Compound & Space group & System & Functional & Remark & Result \\
\hline
GaInO$_4$Zn & R3m, no. 160 & Mn at an interstitial site, μ$_i$ = μ$_i$(pure element) for every species & r2SCAN with HSE06 band edges & a lower state may be missing; an unsure finite-size correction; the guest may have taken a host atom's site; not checked against measurements & E$_{form}$ (E$_F$ at midgap) -1.26 eV; equilibrium charge state for a mid-gap Fermi level 3 e \\
CdI2-type HfS$_2$ & - & Nb substitutional on Hf, μ$_i$ = μ$_i$(pure element) for every species & rev-vdW-DF2 with HSE06 band edges & not checked against measurements & E$_{form}$ (E$_F$ at midgap) 1.97 eV; equilibrium charge state for a mid-gap Fermi level 1 e \\
zinc-blende InP & F-43m & Sn on In's site, with the pure elements as reservoirs & rev-vdW-DF2 with HSE06 band edges & not checked against measurements & E$_{form}$ (E$_F$ at midgap) 0.34 eV; equilibrium charge state for a mid-gap Fermi level 1 e \\
sellaite (F$_2$Mg) & - & Sc substitutional on Mg, μ$_i$ = μ$_i$(pure element) for every species & rev-vdW-DF2 with HSE06 band edges & not checked against measurements & E$_{form}$ (E$_F$ at midgap) -1.62 eV; equilibrium charge state for a mid-gap Fermi level 1 e \\
rhombohedral Sb$_2$Te$_3$ & R$\bar{3}$m, no. 166 & Si substitutional on Sb, μ$_i$ = μ$_i$(pure element) for every species & r2SCAN+rVV10 with HSE06 band edges & an unsure finite-size correction; not checked against measurements & E$_{form}$ (E$_F$ at midgap) 0.61 eV; equilibrium charge state for a mid-gap Fermi level -1 e \\
2H-MoSe$_2$ & - & Zr substitutional on Mo, μ$_i$ = μ$_i$(pure element) for every species & HSE06 & a hybrid suits this metal reservoir poorly; not checked against measurements & E$_{form}$ (E$_F$ at midgap) -1.32 eV; equilibrium charge state for a mid-gap Fermi level -1 e; defect formation energy of the -1 charge state for E$_F$ at the valence band edge -0.62 eV; defect formation energy of the -2 charge state for E$_F$ at the valence band edge 0.10 eV \\
sphalerite TeZn & - & O at an interstitial site, μ$_i$ = μ$_i$(pure element) for every species & HSE06 & a lower state may be missing; not checked against measurements & E$_{form}$ (E$_F$ at midgap) 0.00 eV; equilibrium charge state for a mid-gap Fermi level 0.00 e; defect formation energy of the 0 charge state for E$_F$ at the valence band edge 0.00 eV; defect formation energy of the -2 charge state for E$_F$ at the valence band edge 2.58 eV \\
N$_2$OSi$_2$ & Cmc2$_1$, no. 36 & F substitutional on O, μ$_i$ = μ$_i$(pure element) for every species & HSE06 & not checked against measurements & E$_{form}$ (E$_F$ at midgap) 1.85 eV; equilibrium charge state for a mid-gap Fermi level 1 e; defect formation energy of the +1 charge state for E$_F$ at the valence band edge -1.45 eV; defect formation energy of the -1 charge state for E$_F$ at the valence band edge 6.31 eV \\
wurtzite AlN & - & H at an interstitial site, μ$_i$ = μ$_i$(pure element) for every species & r2SCAN with HSE06 band edges & not checked against measurements & E$_{form}$ (E$_F$ at midgap) 1.78 eV; equilibrium charge state for a mid-gap Fermi level 1 e \\
cubic Y2O3 & Ia-3 & P on Y's site, on the 24d site with 6 O neighbours at a mean 2.28 Å, with the pure elements as reservoirs & r2SCAN with HSE06 band edges & not checked against measurements & E$_{form}$ (E$_F$ at midgap) 5.32 eV; equilibrium charge state for a mid-gap Fermi level 2 e \\
α-OSn & - & P at an interstitial site, μ$_i$ = μ$_i$(pure element) for every species & HSE06 & an unsure finite-size correction; a lower state may be missing; not checked against measurements & E$_{form}$ (E$_F$ at midgap) 2.44 eV; equilibrium charge state for a mid-gap Fermi level -1 e; defect formation energy of the -1 charge state for E$_F$ at the valence band edge 2.61 eV \\
CuAu-ordered Ga$_{0.5}$Al$_{0.5}$As & - & Sn substitutional on Al, ordered alloy, chemical potentials referenced to the elemental phases & r2SCAN with HSE06 band edges & not checked against measurements & E$_{form}$ (E$_F$ at midgap) 1.35 eV; equilibrium charge state for a mid-gap Fermi level 1 e \\